Simulation summary

oxidative attack of H2O2 on the Cd–Te bond of the Cd(OH)(H2O)2–TeH cluster model of CdTe in water, +3 explicit H₂O, c(etchant) = 1 mol/L, stepwise oxidation, alternative to the most favorable path found
functional: ωB97M-V/C-PCM//B3LYP-D4
remark: this method missed its lab check; probably too high, as this functional overestimates saddles with a long O-O bond; the metal has fewer neighbors than in many solids, so may react far more easily than its film; the metal may hold too few waters; ωB97M-V's barriers on metals are below measured ones
activation free energy at 25 °C (largest rise from the reactants or any earlier minimum): 109.4 kJ/mol

aqueous-phase scission of the silicon–germanium bond in SiH2(GeH3)-GeH3 (a molecular model for SiGe) by the F⁻ ion, associative attack at 1 molar etchant, with 4 more water molecules included explicitly
functional: PBE0-D3(BJ)/SMD//B3LYP-D4
remark: this method missed its lab check; ωB97M-V's barriers for Ge and SiGe are far above those from measured etch rates
activation free energy at 25 °C (largest rise from the reactants or any earlier minimum): 84.8 kJ/mol
per-bond log10 TST rate (rate in s⁻¹) for 1 M etchant at T = 25 °C: -2.1

oxidation in aqueous solution of the Si-Si bond in Si(OH)F-Si on an edge of a ten-silicon-atom cage capped with H, mimicking a (100) face, by H2O2 together with HF, 1 mol dm⁻³ preassociated etchant, 3 further water molecules treated explicitly, oxidation in more than one elementary step
functional: ωB97M-V/C-PCM//B3LYP-D4
remark: this method missed its lab check
activation free energy at 25 °C (largest rise from the reactants or any earlier minimum): 72.1 kJ/mol
log10(k_Eyring/s⁻¹) per bond at 25 °C with 1 mol/L pre-associated etchant: 0.2

Al–As bond cleavage in AlCl2(H2O)-AsH2 (a cluster model of AlAs) by HBr in aqueous solution, 3 extra explicit H2O, [preassociated etchant] = 1 M, direct route, no adduct
functional: r²SCAN-D4/SMD//B3LYP-D4
remark: this method missed its lab check; another path, with a much lower barrier, may be taken instead; the metal has fewer neighbors than in many solids, so may react far more easily than its film; the metal may hold too few waters; ωB97M-V's barriers on metals are below measured ones
activation free energy at 25 °C (largest rise from the reactants or any earlier minimum): 39.2 kJ/mol
log10(k_Eyring/s⁻¹) per bond at 25 °C with 1 mol/L pre-associated etchant: 5.9

aqueous oxidation of the Si-H bond of Si-H on the dimer of a nine-atom cage cut from Si(100) and capped with H (a cluster model of silicon) by H2O2 with NH3, 1 mol dm⁻³ preassociated etchant, 3 further water molecules treated explicitly, oxidation in more than one elementary step
functional: PBE0-D3(BJ)/SMD//B3LYP-D4
remark: this method missed its lab check
activation free energy at 25 °C (largest rise from the reactants or any earlier minimum): 97.5 kJ/mol
log10(k_Eyring/s⁻¹) per bond at 25 °C with 1 mol/L pre-associated etchant: -4.3

aqueous-phase scission of the titanium–oxygen bond in Ti(OH)2F-OTi(OH)3 (a molecular model for TiO2) by H2O2 (whose oxygen–oxygen bond stays intact), 3 additional explicit H₂O, etchant at 1 mol L⁻¹, path starting with binding of the new group at the metal center
functional: ωB97M-V/C-PCM//B3LYP-D4
remark: this method missed its lab check; the metal has fewer neighbors than in many solids, so may react far more easily than its film; the metal may hold too few waters; ωB97M-V's barriers on metals are below measured ones; forms with a further bridge, which can be much lower, were left out
activation free energy at 25 °C (largest rise from the reactants or any earlier minimum): 61.3 kJ/mol
per-bond log10 TST rate (rate in s⁻¹) for 1 M etchant at T = 25 °C: 2.1

neutral aqueous hydrolysis of SiH2(OH)-H at the Si–H bond, pure water, 3 explicit water molecules added, direct adduct-free alternative to the lowest pathway identified
functional: r²SCAN-D4/SMD//B3LYP-D4
remark: this method missed its lab check
activation free energy at 25 °C (largest rise from the reactants or any earlier minimum): 85.8 kJ/mol

reaction of the HF2⁻ anion with TaO(OH)2–OTaO(OH)2 (model compound for Ta2O5) that cleaves the Ta–O linkage in water, alternative path (not the lowest found) with the incoming ligand adding to the metal first, 2 extra explicit waters, 1 M etchant
functional: ωB97M-V/C-PCM//B3LYP-D4
remark: this method missed its lab check; the vibrations don't confirm a saddle; the metal has fewer neighbors than in many solids, so may react far more easily than its film; the metal may hold too few waters; ωB97M-V's barriers on metals are below measured ones; forms with a further bridge, which can be much lower, were left out
activation free energy at 25 °C (largest rise from the reactants or any earlier minimum): 76.7 kJ/mol

HF-induced Si–Si bond scission in the silicon model cluster SiF3–Si(OH)3 in the aqueous phase, associative attack at 1 molar etchant, with 3 more water molecules included explicitly
functional: LC-ωPBE-D3(BJ)/SMD//B3LYP-D4
remark: this method missed its lab check
activation free energy at 25 °C (largest rise from the reactants or any earlier minimum, on or off the pathway): 109.8 kJ/mol
per-bond log10 TST rate (rate in s⁻¹) for 1 M etchant at T = 25 °C: -6.4

the aqueous oxidation of the Si-H bond of Si(SiH3)2(OH)-H (a cluster model of silicon) by H2O2 with HF, 3 further explicit waters, etchant at 1 mol/L, its parts already together, an alternative to the lowest path found, multistep oxidation
functional: ωB97M-V/SMD//B3LYP-D4
remark: this method missed its lab check
activation free energy at 25 °C (largest rise from the reactants or any earlier minimum): 118.4 kJ/mol

oxidation in aqueous solution of the Si-Si bond in SiF2-Si on an edge of a ten-silicon-atom cage capped with H, mimicking a (100) face, by H2O2 together with HCl, 1 mol dm⁻³ preassociated etchant, 3 further water molecules treated explicitly, oxidation in more than one elementary step
functional: r²SCAN-D4/SMD//B3LYP-D4
remark: this method missed its lab check
activation free energy at 25 °C (largest rise from the reactants or any earlier minimum): 54.5 kJ/mol
log10(k_Eyring/s⁻¹) per bond at 25 °C with 1 mol/L pre-associated etchant: 3.3

scission of the germanium–oxygen bond in GeF3-OSiH3 (a molecular model for the oxide of SiGe) by H3PO4 in water, associative alternative to the lowest reaction path identified, at 1 M etchant with 3 more explicit waters
functional: PBE0-D3(BJ)/SMD//B3LYP-D4
remark: this method missed its lab check; rough, as a constrained structure stands in for a saddle
activation free energy at 25 °C (largest rise from the reactants or any earlier minimum): 48.1 kJ/mol

NH2O⁻ etching of the Si–As bond of SiH2(OH)–AsH2 in water, a cluster representation of arsenic-doped silicon, associative attack at 1 molar etchant, with 3 more water molecules included explicitly
functional: ωB97M-V/SMD//B3LYP-D4
remark: this method missed its lab check
activation free energy at 25 °C (largest rise from the reactants or any earlier minimum): 34.3 kJ/mol
per-bond log10 TST rate (rate in s⁻¹) for 1 M etchant at T = 25 °C: 6.8

hydrolysis of the silicon-oxygen (Si-O) bond of the SiO2 model cluster Si(OSiH3)2F-OSiH3 in water, promoted by ethanoic acid, associative attack at 1 molar etchant, with 3 more water molecules included explicitly
functional: ωB97M-V/SMD//B3LYP-D4
remark: this method missed its lab check
activation free energy at 25 °C (largest rise from the reactants or any earlier minimum): 64.4 kJ/mol
per-bond log10 TST rate (rate in s⁻¹) for 1 M etchant at T = 25 °C: 1.5
Eyring log(k2/M⁻¹ s⁻¹) per bond at 25 °C and infinite dilution: 1.5

aqueous-phase scission of the silicon–oxygen bond in Si(OH)3-OSi(OH)2F (a molecular model for SiO2) by the F⁻ ion, associative attack at 1 molar etchant, with 3 more water molecules included explicitly
functional: ωB97M-V/C-PCM//B3LYP-D4
remark: this method missed its lab check
activation free energy at 25 °C (largest rise from the reactants or any earlier minimum): 46.4 kJ/mol
per-bond log10 TST rate (rate in s⁻¹) for 1 M etchant at T = 25 °C: 4.7

the aqueous cleavage of the Ge-Si bond of Ge(OH)2-Si on an edge of a ten-atom cage cut from silicon and capped with H, as on a (100) face, with Si elsewhere (a cluster model of SiGe) by F⁻, 3 further explicit waters, etchant at 1 mol/L, associative path
functional: ωB97M-V/SMD//B3LYP-D4
remark: this method missed its lab check; ωB97M-V's barriers for Ge and SiGe are far above those from measured etch rates
activation free energy at 25 °C (largest rise from the reactants or any earlier minimum): 117.4 kJ/mol
per-bond log10 TST rate (rate in s⁻¹) for 1 M etchant at T = 25 °C: -7.8
Eyring log(k2/M⁻¹ s⁻¹) per bond at 25 °C and infinite dilution: -7.8

Mo–O bond cleavage in MoO2(OH)-OMoO2OH (a cluster model of MoO3) by H3PO4 in aqueous solution, 2 additional explicit H₂O, etchant at 1 mol L⁻¹, path starting with binding of the new group at the metal center
functional: ωB97M-V/SMD//B3LYP-D4
remark: this method missed its lab check; a lower path may exist; the metal has fewer neighbors than in many solids, so may react far more easily than its film; the metal may hold too few waters; ωB97M-V's barriers on metals are below measured ones; forms with a further bridge, which can be much lower, were left out
activation free energy at 25 °C (largest rise from the reactants or any earlier minimum): 34.6 kJ/mol
per-bond log10 TST rate (rate in s⁻¹) for 1 M etchant at T = 25 °C: 6.7

H3PO4-assisted hydrolysis of the Si–Si bond in the silicon cluster model Si(SiH3)3-SiH3 in aqueous solution, microsolvated by 3 extra waters, 1 mol/L etchant, direct reaction without forming an adduct, not the most favorable path found
functional: ωB97M-V/SMD//B3LYP-D4
remark: this method missed its lab check
activation free energy at 25 °C (largest rise from the reactants or any earlier minimum): 181.6 kJ/mol

the aqueous cleavage of the W-O bond of WO2(OH)-OWO2OH (a cluster model of WO3) by two HF, 3 further explicit waters, etchant at 1 mol/L, its parts already together, an alternative to the lowest path found, a path on which the metal first binds the new group
functional: ωB97M-V/SMD//B3LYP-D4
remark: this method missed its lab check; rough, as a constrained structure stands in for a saddle; the metal has fewer neighbors than in many solids, so may react far more easily than its film; the metal may hold too few waters; ωB97M-V's barriers on metals are below measured ones; forms with a further bridge, which can be much lower, were left out
activation free energy at 25 °C (largest rise from the reactants or any earlier minimum): 57.3 kJ/mol

aqueous oxidation of the Si-H bond of Si(CH3)3-H (a cluster model of hydrogen-rich SiC or SiCO) by HO2⁻, 1 M etchant, +3 explicit H2O, multi-step oxidation
functional: PBE0-D3(BJ)/SMD//B3LYP-D4
remark: this method missed its lab check
activation free energy at 25 °C (largest rise from the reactants or any earlier minimum): 104.8 kJ/mol
per-bond log10 TST rate (rate in s⁻¹) for 1 M etchant at T = 25 °C: -5.6

Si–C bond cleavage in the low-k organosilicate cluster model Si(OH)2F–CH3 by OH⁻ with N(CH3)4⁺ in aqueous solution, associative mechanism, 3 additional explicit waters, preformed etchant complex at 1 mol/L
functional: LC-ωPBE-D3(BJ)/SMD//B3LYP-D4
remark: this method missed its lab check; B3LYP-D4 and ωB97M-V disagree, so the saddle may be misplaced
activation free energy at 25 °C (largest rise from the reactants or any earlier minimum): 138.0 kJ/mol
log10(k_Eyring/s⁻¹) per bond at 25 °C with 1 mol/L pre-associated etchant: -11.4

the aqueous cleavage of the Si-Ge bond of Si(GeH3)2(OH)-GeH3 (a cluster model of SiGe) by acid hydrolysis with H3O⁺, 3 further explicit waters, etchant at 1 mol/L, an alternative to the lowest path found, associative path
functional: PBE0-D3(BJ)/SMD//B3LYP-D4
remark: this method missed its lab check; probably too high, as the hydronium must stay beside the bond; ωB97M-V's barriers for Ge and SiGe are far above those from measured etch rates
activation free energy at 25 °C (largest rise from the reactants or any earlier minimum): 146.8 kJ/mol

aqueous oxidation of the Si-Si bond of SiH2-SiH2 in the ring SiH2(SiH2)5 (a cluster model of amorphous silicon) by H2O2, +3 explicit H₂O, c(etchant) = 1 mol/L, stepwise oxidation, alternative to the most favorable path found
functional: PBE0-D3(BJ)/SMD//B3LYP-D4
remark: this method missed its lab check
activation free energy at 25 °C (largest rise from the reactants or any earlier minimum): 117.4 kJ/mol

oxidation of the Ge-Ge bond of cluster-model germanium, GeH(GeH3)(OH)-GeH3, by H2O2 with added HCl in water, 1 mol dm⁻³ preassociated etchant, 3 further water molecules treated explicitly, oxidation in more than one elementary step
functional: ωB97M-V/SMD//B3LYP-D4
remark: this method missed its lab check; ωB97M-V's barriers for Ge and SiGe are far above those from measured etch rates
activation free energy at 25 °C (largest rise from the reactants or any earlier minimum): 118.2 kJ/mol
log10(k_Eyring/s⁻¹) per bond at 25 °C with 1 mol/L pre-associated etchant: -7.9

the aqueous cleavage of the Si-C bond of Si(CH3)(OH)2-CH3 (a cluster model of a low-k organosilicate) by water, 3 further explicit waters, in pure water, dissociative path
functional: ωB97M-V/C-PCM//B3LYP-D4
remark: this method missed its lab check
activation free energy at 25 °C (largest rise from the reactants or any earlier minimum): 208.7 kJ/mol
decadic logarithm of the Eyring–Polanyi rate per bond in s⁻¹ at 25 °C in neat water: -23.8

aqueous cleavage of the Si-N bond of Si(OPO(OH)2)(OH)2-NHSiH3 (a cluster model of nitride in phosphoric acid) by H3PO4 with H3O⁺, associative mechanism, 3 additional explicit waters, preformed etchant complex at 1 mol/L
functional: ωB97M-V/SMD//B3LYP-D4
remark: this method missed its lab check; ωB97M-V's Si-N barriers are far below those from measured etch rates
activation free energy at 25 °C (largest rise from the reactants or any earlier minimum): 28.6 kJ/mol
log10(k_Eyring/s⁻¹) per bond at 25 °C with 1 mol/L pre-associated etchant: 7.8

aqueous cleavage of the Si-Si bond of SiF-Si at a corner of a ten-atom cage cut from silicon and capped with H, as on a (111) face (a cluster model of silicon) by F⁻ with NH4⁺, associative mechanism, 3 additional explicit waters, preformed etchant complex at 1 mol/L
functional: PBE0-D3(BJ)/SMD//B3LYP-D4
remark: this method missed its lab check; B3LYP-D4 and ωB97M-V disagree, so the saddle may be misplaced
activation free energy at 25 °C (largest rise from the reactants or any earlier minimum): 94.1 kJ/mol
log10(k_Eyring/s⁻¹) per bond at 25 °C with 1 mol/L pre-associated etchant: -3.7

the aqueous cleavage of the Si-C bond of SiH-CH2 at a corner of the cage Si4(CH2)6, whose other corners bear H (a cluster model of SiC) by HF, 3 further explicit waters, etchant at 1 mol/L, direct path with no adduct
functional: r²SCAN-D4/SMD//B3LYP-D4
remark: this method missed its lab check
activation free energy at 25 °C (largest rise from the reactants or any earlier minimum): 184.3 kJ/mol
per-bond log10 TST rate (rate in s⁻¹) for 1 M etchant at T = 25 °C: -19.5

rupture of the silicon–carbon bond of the low-k organosilicate model compound Si(OSiH3)2(OH)-CH3 by the NH2O⁻ anion in an aqueous medium, associative attack at 1 molar etchant, with 3 more water molecules included explicitly
functional: ωB97M-V/SMD//B3LYP-D4
remark: this method missed its lab check; B3LYP-D4 and ωB97M-V disagree, so the saddle may be misplaced
activation free energy at 25 °C (largest rise from the reactants or any earlier minimum): 146.6 kJ/mol
per-bond log10 TST rate (rate in s⁻¹) for 1 M etchant at T = 25 °C: -12.9
Eyring log(k2/M⁻¹ s⁻¹) per bond at 25 °C and infinite dilution: -9.6

aqueous oxidation of the Ge-Si bond of GeH2-Si on an edge of a ten-atom cage cut from silicon and capped with H, as on a (100) face, with Si elsewhere (a cluster model of SiGe) by H2O2, concerted oxidation pathway, an alternative to the lowest one located, 3 additional explicit waters, etchant concentration 1 mol/L
functional: r²SCAN-D4/SMD//B3LYP-D4
remark: this method missed its lab check; ωB97M-V's barriers for Ge and SiGe are far above those from measured etch rates
activation free energy at 25 °C (largest rise from the reactants or any earlier minimum): 94.6 kJ/mol

aqueous oxidation of the Ge-Ge bond of Ge(OH)2-Ge on an edge of a ten-atom cage cut from germanium and capped with H, as on a (100) face (a cluster model of germanium) by H2O2, +3 explicit H₂O, c(etchant) = 1 mol/L, stepwise oxidation, alternative to the most favorable path found
functional: ωB97M-V/SMD//B3LYP-D4
remark: this method missed its lab check; ωB97M-V's barriers for Ge and SiGe are far above those from measured etch rates
activation free energy at 25 °C (largest rise from the reactants or any earlier minimum): 145.9 kJ/mol

the aqueous cleavage of the Si-Si bond of SiH2-Si on an edge of a ten-atom cage cut from silicon and capped with H, as on a (100) face (a cluster model of silicon) by HF2⁻ with NH4⁺, 3 further explicit waters, etchant at 1 mol/L, its parts already together, associative path
functional: PBE0-D3(BJ)/SMD//B3LYP-D4
remark: this method missed its lab check; rough, as its top isn't a saddle; B3LYP-D4 and ωB97M-V disagree, so the saddle may be misplaced
activation free energy at 25 °C (largest rise from the reactants or any earlier minimum): 113.4 kJ/mol
log10(k_Eyring/s⁻¹) per bond at 25 °C with 1 mol/L pre-associated etchant: -7.1